According to DD-PBE0 on HSE06 geometries, substitutional indium on the gallium site complexed with substitutional manganese on the gallium site in gallium nitride GaN (charge +2, spin 1, about C1 symmetry, nucleus: Ga with 4 N at 1.92 to 2.05 Å, 3.19 Å from the atom with the most spin) (remark: the isotropic part lacks core polarization) has an isotropic ⁶⁹Ga hyperfine coupling a of 24.4 MHz and an axial ⁶⁹Ga hyperfine coupling b (A∥ = a + 2b) of 2.08 MHz.